When a Si–Bi defect pair (Si(i)–Bi(Si)) in Si (total magnetization (μB): 0 for q = +3, 1 for q = +2) is calculated with r²SCAN (remark: one charge is never the lowest (negative U); the pair isn't bound at some charges; this method missed its lab check), the charge-state transition level (3+/2+) referenced to the VBM is 0.06 eV and the charge-state transition level (3+/2+) under the CBM is 0.71 eV. When a vacancy–Zn defect pair (V(Ga)–Zn(Ga)) in GaN (spin magnetic moments of 0 and 1 μB in charge states 0 and -1, respectively, metastable in charge state -1) is calculated with DD-r2SCAN (remark: the same atoms are lower as another defect), the charge-state transition level (0/1-) referenced to the VBM is 2.17 eV and the charge-state transition level (0/1-) under the CBM is 1.52 eV. When F on O's site next to Mg on Si's site in α-quartz SiO2 (P3221) (net spin 1 μB at charge +2 and 0 μB at charge +1) is calculated with r²SCAN (remark: it has rearranged away from the named sites; the spin is unsure; one charge would lose its carrier to a band; this method missed its lab check), the charge-state transition level (2+/1+) referenced to the VBM is -0.26 eV and the charge-state transition level (2+/1+) under the CBM is 6.86 eV. When substitutional Ga at the B site with an adjacent H adatom in a freestanding h-BN monolayer is calculated with r2SCAN+rVV10 + SOC (remark: such values missed their lab check), the charge-state transition level (1+/0) referenced to the VBM is 0.47 eV, the ε(+1/0) − E_vac is -5.58 eV, the charge-state transition level (0/1-) referenced to the VBM is 2.05 eV and the ε(0/-1) − E_vac is -3.99 eV. We ran r²SCAN on a H–Fe defect pair (H(i)–Fe(Ga)) in β-Ga2O3 (Ga site with O coordination number 6 and average bond distance 2.00 Å, supercell moment 5 μB for charge +1, 4 μB for charge 0, metastable atomic arrangement for charge +1) (remark: this method missed its lab check) and found that its charge-state transition level (1+/0) referenced to the VBM is 2.51 eV and its charge-state transition level (1+/0) under the CBM is 0.51 eV. When a vacancy–Sn defect pair (V(Si)–Sn(Ge)) in zinc-blende Si0.5Ge0.5 (ordered alloy, lowest-energy configuration for each charge state) is calculated with r²SCAN (remark: not checked against measurements), the charge-state transition level (1-/2-) referenced to the VBM is 0.50 eV, the pressure coefficient of the (-1/-2) transition level relative to the valence band maximum is -2 meV/GPa and the ∂(E_CBM − ε(-1/-2))/∂P is -15 meV/GPa. We ran G0W0@r2SCAN + r2SCAN relaxation energies on Au replacing Ga in ordered Ga0.25Al0.75P (P-43m) (ordered phase of the alloy) (remark: spin-orbit coupling matters here, and is left out; less sure for a partly filled d or f shell; not converged with the cell's size; not checked against measurements) and found that its charge-state transition level (1-/2-) referenced to the VBM is 1.51 eV. We ran PBEsol on r2SCAN geometries on an extra Ir atom in amorphous AlN (mean over cells' lowest sites) (remark: not checked against measurements; a learned potential made the glass; charge or spin leaves the guest in some cells; inside a band) and found that its charge-state transition level (3+/2+) referenced to the VBM is -0.21 eV. When an extra Rh atom in amorphous SiO2 with one OH group to six Si (mean over cells' lowest sites) is calculated with r²SCAN (remark: not checked against measurements; the glass is a bond-switching model; inside a band), the charge-state transition level (3+/2+) referenced to the VBM is -1.14 eV. When Se on O's site in MgAl2O4 spinel (Fd-3m) is calculated with HSE (remark: the host's gap may be too narrow), the charge-state transition level (4+/2+) referenced to the VBM is 1.20 eV, the charge-state transition level (4+/2+) under the CBM is 5.98 eV, the charge-state transition level (2+/1+) referenced to the VBM is 1.76 eV, the charge-state transition level (2+/1+) under the CBM is 5.42 eV, the charge-state transition level (1+/0) referenced to the VBM is 2.13 eV and the charge-state transition level (1+/0) under the CBM is 5.06 eV. We ran HSE on Bi replacing Ge in alpha-GeSe (Pnma) (remark: spin-orbit coupling matters here, and is left out; this method missed its lab check) and found that its charge-state transition level (1+/1-) referenced to the VBM is 1.19 eV and its charge-state transition level (1+/1-) under the CBM is 0.18 eV. When a Ni interstitial in Dy2O3 (Ia-3) is calculated with r2SCAN with HSE06 band edges (remark: a lower state may be missing; less sure for a partly filled d or f shell; the host's gap may be too narrow), the charge-state transition level (3+/2+) referenced to the VBM is 0.63 eV, the charge-state transition level (3+/2+) under the CBM is 4.82 eV, the charge-state transition level (2+/1+) referenced to the VBM is 2.75 eV, the charge-state transition level (2+/1+) under the CBM is 2.70 eV, the charge-state transition level (1+/0) referenced to the VBM is 3.35 eV and the charge-state transition level (1+/0) under the CBM is 2.10 eV.